{"compound": "tetrapalladium sulfide", "space_group": "P-421c", "method": "rSCAN", "formation energy [eV per atom]": -0.22, "experiment": "formation enthalpy -16.5 kcal/mol (298 K)"}
{"compound": "ordered Cd0.25Hg0.75S0.5Te0.25Se0.25", "space_group": "Imm2", "method": "PBEsol", "formation energy [eV per atom]": -0.27}
{"compound": "Sc3SbTe2", "space_group": "C2/c", "method": "r2SCAN", "formation energy [eV per atom]": -1.26}
{"compound": "Ga2NbV2", "space_group": "P4/mbm", "method": "rSCAN", "remark": "doubtful: it includes the strain energy of another functional's geometry", "formation energy [eV per atom]": -0.25}
{"compound": "AuLaPdSn2", "space_group": "P21/m", "method": "r²SCAN+D3(BJ)-ATM", "formation energy [eV per atom]": -0.81}
{"compound": "ordered Cs2SeTe0.5S1.5", "space_group": "P1", "method": "PBEsol", "formation energy [eV per atom]": -0.82}
{"compound": "ordered Rb0.5Li0.5Cl", "space_group": "P4/nmm", "method": "r²SCAN+rVV10+SOC", "formation energy [eV per atom]": -2.21}
{"compound": "CaPd2Zn2", "space_group": "I4/mmm", "method": "PET-OMat-S (machine-learned potential)", "formation energy [eV per atom]": -0.58}
{"compound": "P3Y2Zr", "space_group": "I4/mmm", "method": "PBEsol", "formation energy [eV per atom]": -1.59}
{"compound": "Pb3SSe2TeZn", "space_group": "Amm2", "method": "PET-OMAD-S (machine-learned potential)", "formation energy [eV per atom]": -0.41}
{"compound": "CdCu2GeSTe3", "space_group": "Cm", "method": "HSE06", "formation energy [eV per atom]": -0.34}
{"compound": "AgBr2Cl2LiTl2", "space_group": "Pmm2", "method": "MACE-MPA-0 (machine-learned potential)", "formation energy [eV per atom]": -1.08}
{"compound": "Cu4Pt5", "space_group": "I4/mmm", "method": "r²SCAN-L", "remark": "doubtful: it includes the strain energy of another functional's geometry", "formation energy [eV per atom]": -0.10}
{"compound": "InAu2Sb", "space_group": "R-3m", "method": "r²SCAN+SOC", "remark": "doubtful: it includes the strain energy of another functional's geometry", "formation energy [eV per atom]": -0.09}
{"compound": "Ge2Ni3", "space_group": "Pmma", "method": "PBEsol", "formation energy [eV per atom]": -0.36}
{"compound": "Hf4Ir3Cu", "space_group": "I4/mmm", "method": "r2SCAN", "formation energy [eV per atom]": -0.81}
{"compound": "Au2Ga2MgSr", "space_group": "P-3m1", "method": "PET-OMat-S (machine-learned potential)", "formation energy [eV per atom]": -0.61}
{"compound": "Ge2HfNi3", "space_group": "P63/mmc", "method": "r²SCAN+rVV10", "remark": "doubtful: it includes the strain energy of another functional's geometry", "formation energy [eV per atom]": -0.50}
{"compound": "Sb3TeY4", "space_group": "Cmmm", "method": "HSE06", "remark": "doubtful: it includes the strain energy of another functional's geometry", "formation energy [eV per atom]": -1.48}
{"compound": "MgY2Ni9", "space_group": "R3m", "method": "SevenNet-0 (machine-learned potential)", "formation energy [eV per atom]": -0.37}
{"compound": "Zr5TaRu8Ga2", "space_group": "P2/m", "method": "r2SCAN", "formation energy [eV per atom]": -0.69}
{"compound": "CuSc6Te2", "space_group": "P-62m", "method": "LAK", "remark": "doubtful: it includes the strain energy of another functional's geometry", "formation energy [eV per atom]": -0.57}
{"compound": "CuIr2Sc3", "space_group": "Cmmm", "method": "PET-OMat-S (machine-learned potential)", "formation energy [eV per atom]": -0.80}
{"compound": "Ga3NbTi4", "space_group": "I4/mcm", "method": "SevenNet-l3i5 (machine-learned potential)", "formation energy [eV per atom]": -0.42}
{"compound": "yttrium digermanate", "space_group": "C2/m", "method": "AM05", "formation energy [eV per atom]": -2.54}
{"compound": "LaO3", "space_group": "Cmcm", "method": "r²SCAN+D3(BJ)-ATM", "formation energy [eV per atom]": -2.32}
{"compound": "MoTa4V", "space_group": "P4/mmm", "method": "r2SCAN", "formation energy [eV per atom]": -0.06}
{"compound": "S4TeZr", "space_group": "P2/m", "system": "sheet, 1-layer", "method": "r²SCAN+D3(BJ)", "formation energy [eV per atom]": -0.86}
{"compound": "FeGe4Mn4Ni3", "space_group": "Imm2", "method": "PBEsol", "formation energy [eV per atom]": -0.23}
{"compound": "BrI5IrLi2", "space_group": "Cm", "method": "rVV10", "formation energy [eV per atom]": -0.94}
{"compound": "As2BaIr", "space_group": "Cmcm", "method": "r²SCAN+D3(BJ)-ATM+SOC", "remark": "doubtful: it includes the strain energy of another functional's geometry", "formation energy [eV per atom]": -0.85}
{"compound": "Ba2CoCu2O2SSe", "space_group": "Cmmm", "method": "r2SCAN", "remark": "doubtful: the cell isn't fully relaxed", "formation energy [eV per atom]": -1.51}